Computed values

PBEsol run on UCo4Al (F-43m) finished: lowest ω_opt(Γ) (< 0 if imaginary) = -90.63 1/cm
PBEsol run on PdCu2In2 (R-3m) finished: lowest ω_opt(Γ) (< 0 if imaginary) = 76.30 1/cm
SevenNet-0 (machine-learned potential) run on VPd3 (P63/mmc) finished: lowest ω_opt(Γ) (< 0 if imaginary) = 39.54 1/cm
rVV10 run on C₄H₁₂Br₆O₄Ta₂ (No. 2), P = 0.5 GPa finished: lowest ω_opt(Γ) (< 0 if imaginary) = 29.52 1/cm
PBEsol run on KBaMo6S6 (P-6) finished: lowest ω_opt(Γ) (< 0 if imaginary) = 61.34 1/cm
PET-OMat-S+D3(BJ) (machine-learned potential) run on Zr₂I₅Br (No. 38) finished: lowest ω_opt(Γ) (< 0 if imaginary) = 44.62 1/cm
PET-OMat-S (machine-learned potential) run on MnCu4In3 (P3m1) finished: lowest ω_opt(Γ) (< 0 if imaginary) = 28.39 1/cm
PET-OMAD-S (machine-learned potential) run on Ca₂Ir₂In (No. 71) finished: lowest ω_opt(Γ) (< 0 if imaginary) = 96.01 1/cm
PET-OMat-S (machine-learned potential) run on TiRuRhAl (No. 216) finished: lowest ω_opt(Γ) (< 0 if imaginary) = 222.4 1/cm
HSE06 run on Ta2Cr (I4/mmm) finished: lowest ω_opt(Γ) (< 0 if imaginary) = 116.7 1/cm
rev-vdW-DF2 run on PoPBr (P3m1) finished: lowest ω_opt(Γ) (< 0 if imaginary) = 49.09 1/cm
PET-OMat-S (machine-learned potential) run on Ru₄Pt₃ (No. 139) finished: lowest ω_opt(Γ) (< 0 if imaginary) = 61.74 1/cm
PET-MAD-S 1.6 (machine-learned potential) run on PaRu2In (Fm-3m), +1.6% biaxial strain in the (001) plane, other dimensions held finished: lowest ω_opt(Γ) (< 0 if imaginary) = 94.92 1/cm
PET-OMat-S (machine-learned potential) run on RhCo7 (Fm-3m) finished: lowest ω_opt(Γ) (< 0 if imaginary) = 96.90 1/cm
PET-OMat-S (machine-learned potential) run on Mn₅Al₂C₃ (No. 166) finished: lowest ω_opt(Γ) (< 0 if imaginary) = 68.40 1/cm
SevenNet-l3i5 (machine-learned potential) run on TaPtCu2 (Pmmn) finished: lowest ω_opt(Γ) (< 0 if imaginary) = 65.09 1/cm